{"formula": "In₃Ag₂Sr₃", "sg": "Cmcm", "case": "(131) surface plane", "xc": "r2SCAN", "remark": "perhaps lowered by a distortion", "surface energy [J/m^2]": 0.62}
{"formula": "In₃Sr₇N₂", "sg": "Cmmm", "case": "(001) surface plane", "xc": "r2SCAN", "surface energy [J/m^2]": 0.62}